Calculated properties

According to PBE0-D3(BJ), gaseous RuBr4 has an energy of the quintet relative to the singlet of 8.8 kJ/mol and an energy of the triplet relative to the singlet of 20.9 kJ/mol.
According to PBE0-D3(BJ), gaseous Cr(CO)4 has an energy of the quintet relative to the singlet of 32.3 kJ/mol.